First-principles data

1. intermediate in the aqueous oxidation of the In-Sb bond of InCl₂(H₂O)-SbH₂ (a cluster model of InSb) by H₂O₂, 3 further explicit waters, etchant at 1 mol/L, multistep oxidation; at this point: with the bond whole and a new group other than water on the metal: ωB97M-V/SMD//B3LYP-D4 Wiberg index of the scissile In–Sb bond to the leaving group 0.99, central In atomic charge (IAO) 0.91 e, IAO charge q(Sb) of the leaving atom 0.15 e